Calculated properties

a free-standing (001) film of 6 cation layers cut from monoclinic (P21/c) Hf0.5Zr0.5O2, Hf and Zr in alternate planes, with 2 × (O replaced by 2 F) on each face per 27 Å² cell
functional: HSE06 on r2SCAN+rVV10 geometries
remark: not checked against measurements; the k-mesh can miss a band edge
ionisation energy (mean of both faces): 10.37 eV
electron affinity (mean of both faces): 4.84 eV
computed band gap (counting any surface states): 5.53 eV